First-principles data

The point defect Al_{La} in hexagonal lanthanum sesquioxide (charge +1, spin 1/2, about Cs symmetry, nucleus: La with 7 O at 2.32 to 2.67 Å, 2.67 Å from the atom with the most spin) was studied in DFT-HSE06 (remark: the isotropic part lacks core polarization), where its lanthanum-139 principal hyperfine constant closest to zero equals -25.8 MHz, its principal ¹³⁹La hyperfine coupling of second-largest magnitude equals -25.9 MHz and its largest-magnitude principal value of the ¹³⁹La hyperfine tensor equals 57.1 MHz.